Computed values

According to PBEsol, a single Ir adatom on Ir(111) with Pd in a quarter of its top layer (remark: the same calculation in r2SCAN+rVV10 missed its lab check on metal adatoms; the added element's arrangement is assumed) has an adsorption energy from the free atom (negative if bound) of -6.532 eV.
At the HISS level, an O vacancy with added 2 H near the interface of amorphous Al2O3 on amorphous InGaZnO4 (6.4 Å into the amorphous InGaZnO4 from interface 1) (remark: one site in one model; the defect moves or rebonds away from this site; a lower structure may be missing; includes a wider rearrangement of the stack; not checked against measurements) shows a binding energy (positive if bound) relative to 2 free H atoms (charge +2 before and after) of 5.51 eV.
According to r2SCAN + a Boltzmann size-effect model, CrB-type TaB ((110) top surface, current in that plane and perpendicular to [001], single crystal with fully diffuse surfaces) (remark: not checked against measurements; its bulk resistivity comes from a calculation that missed its lab check) has a thin-film resistivity at 295 K (5 nm thick) of 20.3 μΩ cm, a thin-film resistivity at 295 K (10 nm thick) of 14.6 μΩ cm and a thin-film resistivity at 295 K (20 nm thick) of 11.5 μΩ cm.
At the HSE06 ΔSCF level, an added F atom (bonded to 2 Si at 1.67 to 2.02 Å with an angle of 134°; 1.9 Å into the amorphous SiO2 from the interface) at an O vacancy with added F (charge +1; 1.8 Å into the amorphous SiO2 from the interface) in a stack of SiO2/Si0.75Ge0.25(001) strained to Si (remark: atoms' shifts narrowly missed their lab check; one small model of the interface; the alloy is an ordered stand-in) shows a core-level F 1s binding energy (from the valence band maximum of Si0.75Ge0.25, calibrated to one measured line) of 688.24 eV.
At the HSE06 on r2SCAN geometries level, an O atom (bonded to 1 In, 1 Ga and 1 Zn; 3.47 Å from the defect) at an O vacancy (charge +2; the missing O was bonded to 2 In and 1 Zn; nearest metals Zn at 2.8 Å, In at 2.9 Å, Zn at 3.2 Å, In at 3.3 Å and Ga at 3.6 Å) in InGaZnO4 (amorphous, low density, 5.53 g/cm³) (remark: such values missed their lab check; a learned potential made the glass) shows a quadrupole coupling C_Q of ¹⁷O of 3.81 MHz.
At the r2SCAN level, wurtzite-type AlN with zinc substituted on 8.33% and silicon on 8.33% of the cation sites ((0001) film at -1% biaxial strain, one quasi-random Al40Zn4Si4N48 cell, lowest unconstrained path found for polarization reversal in 48 formula units) (remark: not checked against measurements) shows a switching barrier of 90.1 meV per formula unit.
At the r2SCAN level, the Σ75 (7-51)[11-2] symmetric tilt grain boundary in fcc Ag (remark: a lower structure may exist) shows a shortest Ag-Ag distance of 2.72 Å.
According to PBEsol (partly with r2SCAN force constants) + T-matrix and Boltzmann transport, silicon substituting for phosphorus in zinc-blende GaP (charge -1, no free-carrier scattering, 1e20 defects/cm³) (remark: the same calculation in r2SCAN missed its lab check on dopants that give free carriers; the defect's scattering is probably a little low) has a lattice thermal conductivity at 300 K (with only the defect's force-constant change) of 79.7 W/(m K).